Simulation summary

Calculations on the gas-phase reaction Ru(EtCp)Me(CO)2 + SiH4 → Ru(EtCp)H(CO)2 + SiH3Me with CCSD(T)//PBE0-D3(BJ) (remark: not checked against measurements) yield an enthalpy of reaction at 298 K of -63.1 kJ mol⁻¹.
With r2SCAN ΔSCF on r2SCAN+rVV10 geometries, we obtain for a C atom (bonded to N and 3 C) of intact adsorbed tBuNH2 on (2×2)-O_hcp/Ru(0001) at θ_O = 0.25 (adsorbate coverage of 0.99 per nm²) (remark: not checked against measurements) an initial-state part of the C 1s shift (relative to C bonded to N and 3 C in gaseous tBuNH2, after adding the adsorbate-free surface's work function) of 1.62 eV.
With r2SCAN+rVV10//rev-vdW-DF2, we obtain for CHC on CoAl(110) with mixed Al/Co termination (slab cell with a surface area of 0.91 nm²) (remark: not checked against measurements; lies above a mixture of thinner and denser layers in rev-vdW-DF2; the slab's lower magnetic state isn't used) an average formation energy per adsorbate with respect to CH₄ and H₂ gases, 2.2 adsorbates/nm² of 2.50 eV and an average formation energy per adsorbate with respect to CH₄ and H₂ gases, 3.3 adsorbates/nm² of 2.45 eV.
Calculations on a Si atom (bonded to 1 H at 1.46 Å, 1 O at 1.66 Å and 2 Si at 2.37 to 2.38 Å; bonded to the added H; 2.6 Å into the Si from the interface) at a regular Si-Si bond with added H and Cl (charge 0; 1.0 Å into the Si from the interface) in a stack of SiO₂ film on the Si(001) substrate in model 2 with HSE06 ΔSCF (remark: atoms' shifts narrowly missed their lab check; one small model of the interface; the frozen core made Si's shifts 12% too large in test molecules) yield a Si 2p core-level shift (CLS) referenced to the same atom in the defect-free cell of -0.03 eV.
With HSE06, we obtain for an O vacancy (charge +1; the missing O was bonded to 2 Ga and 1 Zn; nearest metals Ga at 1.7 Å, Ga at 1.7 Å, Zn at 2.6 Å, Ga at 3.3 Å and Zn at 3.5 Å) in amorphous 1:3:2 indium-gallium-zinc oxide (remark: not checked against measurements; a learned potential made the glass) a ΔE vs. the mean of the q+1 and q−1 charge states (state q never stable if ΔE > 0) of 0.94 eV.
With r2SCAN, we obtain for an O atom (bonded to 1 In and 2 Ga; 2.76 Å from the defect) at interstitial H (charge -1; as H on metal; nearest metals Zn at 1.7 Å, Ga at 1.9 Å, In at 3.0 Å, In at 3.3 Å and Zn at 3.4 Å) in amorphous InGaZnO4 (remark: not checked against measurements; a learned potential made the glass; usually not the lowest form at this charge; without the cell's charged background, about 0.2 eV higher per unit of positive charge; with the core hole its sign may differ) an initial-state O 1s core-level binding energy shift relative to the O average in the defect-free film of 0.00 eV and an initial-state ΔBE(O 1s) vs. the same atom without the defect of -0.12 eV.
With HISS + one-dimensional multiphonon theory with HSE06 coupling, we obtain for an Al atom occupying a La lattice site (AlLa) in hexagonal lanthanum sesquioxide [P-3m1] (net spin moment: 1 μB for charge +1, 0 μB for charge 0) (remark: the host also self-traps holes; from an extrapolated curve; such values missed their lab check badly, and real capture can be far faster) a hole capture cross section by direct multiphonon emission at 300 K for the defect in charge state 0 of 7.4e-15 cm².
With r2SCAN+rVV10, we obtain for the 180° domain wall on (110) in polar orthorhombic (Pca21) Hf₀.₇₅Zr₀.₂₅O₂ (with the tetragonal pattern kept and the polar layers in register, cations ordered with one Zr in each 12-atom cell) (remark: not checked against measurements; the cell's two walls differ) a domain-wall energy of 368.8 mJ/m², an energy barrier for collective wall migration by one step (O remains in its cation tetrahedron) of 63.4 mJ/m² and a threshold field E_th for barrierless rigid DW displacement at 0 K, O ions remaining in their cation tetrahedra of 3.9 MV/cm.